DFT results

rock-salt BaTe (space group Fm-3m), (110) surface, 12.3 Å film
functional: PBE+rVV10L
EA: 2.7 eV
experiment: BaTe (cubic, Fm-3m): electron affinity 1.43 eV (298 K)

NbW2SiGe5 (space group Cm)
functional: LDA
calculated bandgap energy: 0.0 eV

SnZrBa₂O₆ (space group #123), neutral O vacancy (V(O)) (next to 2 Sn), pure-element reservoirs, 30-atom supercell
functional: r2SCAN
defect formation energy: 5.0 eV

GeSi2 (space group P3m1)
functional: LDA
unit cell dimension a: 3.854 angstrom
lattice parameter c: 19.13 angstrom

PbSbAsO₆ (space group #163)
functional: PBEsol
volume per atom: 14 Å³ per atom

Zn₃Sc (space group #194)
functional: AM05
DOS near EF (about ±0.4 eV): 0.482 states/eV per atom

NbTaMo2 (space group Fm-3m), (110) surface, 4.5 Å film
functional: PET-OMAD-S (machine-learned potential)
surface energy per unit area: 2.7 J/m²

FeSc₆Sb₂ (space group #189), Sn substituting for Sb (Sn(Sb)), 1 of 6 replaced
functional: PBEsol
substitution energy E_sub: 0.6 eV

(010) Cu₂Ni surface (space group #71), 3.6-Å-thick slab
functional: PBE
surface energy per unit area: 1.7 J/m²

Bi₂Ca (space group #63)
functional: AM05
remark: doubtful
DOS near EF (about ±0.2 eV): 0.392 states/eV per atom

Ge₇Si₅ (space group #156), Sb substituting for Si (Sb(Si)) (site 4 of 5), 1 of 15 replaced
functional: PET-OMat-S (machine-learned potential)
substitution energy E_sub: 0.7 eV

Zn₃SSe₂ (space group #156), P substituting for S (P(S)), 1 of 4 replaced
functional: LDA
calculated largest Eg near the Fermi energy: 1.469 eV
calculated HOMO-LUMO gap: 0.000 eV

GaBPAs (space group #160), neutral P interstitial (Pᵢ), pure-element reservoirs, 28-atom supercell
functional: r2SCAN
remark: doubtful: it includes the strain energy of another functional's geometry
defect formation energy: 1.8 eV

NbTi₅N₆ (space group #12)
functional: PET-OMAD-S (machine-learned potential)
volume per atom: 9 Å³ per atom

Sr2NI (space group R-3m), O substituting for N, 1 in 7
functional: PBEsol
unit cell dimension a: 3.955 angstrom
lattice parameter c: 22.94 angstrom
average distance from the impurity site to the 6 nearest atoms: 2.667 angstrom
relative variation of the volume per atom: -1.008 %

Ga₂S₂Te (space group #109), Sn substituting for Ga (Sn(Ga)), 1 of 12 replaced
functional: r2SCAN
total spin moment per cell: 1.001 μB
largest local magnetic moment (spin contribution): 0.248 μB

Sn₂HfSe₆ (space group #12), neutral Se vacancy (V(Se)) (next to 1 Hf and 2 Sn), pure-element reservoirs, 27-atom supercell
functional: PBE+D3(BJ)
defect formation energy: 1.6 eV

Al₃Ga₂InN₆ (space group #156), Ge substituting for Ga (Ge(Ga)) (site 1 of 2), 1 of 6 replaced
functional: LDA
remark: doubtful: it includes the strain energy of another functional's geometry
substitution energy E_sub: 1.7 eV

Ru3NiPt2Al6 (space group Cmmm), (010) surface, 12.8 Å film
functional: r2SCAN
average distance from each atom to its closest neighbor: 2.532 angstrom
slab thickness d between the centres of the outermost atoms: 10.65 angstrom
closest atom–atom distance: 2.502 angstrom

Cs2O (space group Pnnm), (001) surface, 10.5 Å film
functional: PBEsol
average distance from each atom to its closest neighbor: 2.772 angstrom
slab thickness d between the centres of the outermost atoms: 8.747 angstrom
closest atom–atom distance: 2.682 angstrom

(11-20) NiTiSi₄ surface (space group #166), 9.1-Å-thick slab
functional: LDA
electron work function: 4.8 eV

cubic vacancy-ordered double perovskite SnRb₂I₆
functional: PBE
incompressibility: 9 GPa

Al₂ScInO₆ (space group #8)
functional: PBEsol
unit cell dimension a: 12.72 angstrom
cell parameter along the b axis: 3.140 angstrom
lattice parameter c: 5.877 angstrom
calculated density: 4.474 g cm⁻³
average distance from each atom to its closest neighbor: 1.836 angstrom
mean separation ⟨d⟩ between scandium and its 6 closest neighbors: 2.119 angstrom

AuGa2 (space group Fm-3m), (111) surface, 14.3 Å film
functional: PBEsol
calculated bandgap energy: 0.0 eV
experiment: bulk AuGa2 (CaF2 type, Fm-3m): band gap 0 eV (a metal, no gap)

ordered AlAs₀.₆Sb₀.₄ (space group #5)
functional: PBE
calculated largest Eg near the Fermi energy: 1.308 eV
calculated HOMO-LUMO gap: 1.308 eV

Hg₂MgLi₄Ge (space group #160)
functional: PBEsol
lowest zone-centre optic mode frequency (negative when imaginary): 47.12 1/cm

(010) TiSi₂ surface (space group #71), 15.4-Å-thick slab
functional: MACE-MPA-0 (machine-learned potential)
surface energy per unit area: 1.9 J/m²

MoW₃S₆Se₂ (space group #8), ultrathin sheet, number of layers: 2
functional: HSE03
calculated bandgap energy: 1.6 eV

(10-10) 4H-SiC surface (space group #186), d_slab = 10.7 Å, hydrogen termination
functional: PBEsol+D3(BJ)
EA: 2.3 eV

CdO, thin (110)-oriented layer, ~14 Å thick, outermost Cd replaced by Mg
functional: PBE
EA: 4.6 eV

BaHCl (space group P4/nmm), (100) surface, 10.9 Å film
functional: revTPSS
remark: doubtful: it includes the strain energy of another functional's geometry
surface energy per unit area: 0.5 J/m²

(11-20) CaKCO₃F surface (space group #187), 5.1-Å-thick slab
functional: PBEsol
EA: 1.6 eV